Calculated properties

With HSE06 hybrid DFT, we obtain for a complex of an O atom occupying a N lattice site and a Si atom occupying a B lattice site in BN [F-43m] (remark: shallow levels aren't counted) a highest thermodynamically stable charge state of 2 e and a lowest stable net charge of 0 e.
With r2SCAN+rVV10, we obtain for a self-trapped hole (STH) in AgC6F5 [Cmcm] (remark: no self-trapped carrier was found) an E_ST of 0.00 eV.